Computed values

Compound, Symmetry, Theory, Remark, Result
TiTaW6, P4/mmm, DFT-r2SCAN, -, CIE 1976 lightness 79; CIELAB a* 2; b* 2; CIELAB chroma C* 3
KCuTiSe3, P2_1/m, r²SCAN+SOC, -, VB spin splitting 0.00 meV; linear-in-k valence-band spin-splitting parameter 0.00 eV Å; conduction-band spin splitting 0.00 meV; spin-splitting coefficient α for conduction electrons 0.00 eV Å
Ca2InAlSe5, Cmc2_1, r²SCAN+rVV10 shifted to the HSE06 gap, -, index of refraction for a-polarized light (589 nm) 2.84; index of refraction for b-polarized light (589 nm) 2.82; nc(589 nm) 2.91
SbAsTe3, Pnma, r²SCAN+rVV10, -, stiffness coefficient c44 13.4 GPa; stiffness coefficient c55 9.0 GPa; stiffness coefficient c66 30.4 GPa
Mg3RuPt12, P4/mmm, DFT-r2SCAN, -, computed VBM–CBM gap 0.00 eV
Ni8RhS8, Fm-3m, DFT-r2SCAN, -, Fermi-level density of states 0.74 per eV per atom
CsKSiOSe2, P-1, r²SCAN+rVV10, -, ΔHf -1.69 eV atom⁻¹
AgScSeS, Cm, DFT-r2SCAN, -, Vzz(Se) 2.42 ×10²¹ V/m²; electric field gradient asymmetry η at the selenium nucleus 0.54; Vzz(S) -2.54 ×10²¹ V/m²; electric field gradient asymmetry η at the sulfur nucleus 0.11; S quadrupolar coupling constant CQ (absolute value) 4.26 MHz; highest NQR transition frequency for S 2.13 MHz
Y8AgGe3Te4, R-3m, r²SCAN+rVV10, -, spectral reflectance R(λ) at 450 nm 34 %; spectral reflectance R(λ) at 550 nm 37 %; spectral reflectance R(λ) at 633 nm 37 %; spectral reflectance R(λ) at 650 nm 37 %
Ni3Ti3Te2O16, Cm, DFT-HSE06, -, max abs(m) in Ni atomic spheres 1.69 Bohr magnetons; max abs(m) in O atomic spheres 0.20 Bohr magnetons
V5MoGe2, P-4m2, DFT-r2SCAN, "metallic, and in good metals electrons carry most of the heat", ratio of bulk modulus to shear modulus 2.20; longitudinal sound velocity 6.63 km/s; vt 3.52 km/s; Debye-averaged speed of sound 3.94 km/s; Debye temperature θD 492 K; κ_min 1.3 W m⁻¹ K⁻¹
PaRh3H, Pm-3m, DFT-r2SCAN, -, ΔHf -0.76 eV atom⁻¹
K2CdGeTe4, I-42m, r²SCAN+rVV10, -, hole effective mass in the ab plane 0.63 m₀; hole effective mass along c 1.0 m₀
LaCuO3, Pbcm, DFT-r2SCAN, -, hull distance 23 meV per atom; cohesive energy 5.51 eV atom⁻¹; ρ 5.99 g/cc
Mg2AgIn, I4/mmm, DFT-r2SCAN, -, mean atoms-in-molecules (AIM) charge on Mg 1.51 e; mean atoms-in-molecules (AIM) charge on Ag -1.44 e; mean atoms-in-molecules (AIM) charge on In -1.58 e
C11H11CdN3O8, P-1, r²SCAN+rVV10, -, stiffness coefficient c45 -7.8 GPa; stiffness coefficient c46 -1.3 GPa; stiffness coefficient c56 2.1 GPa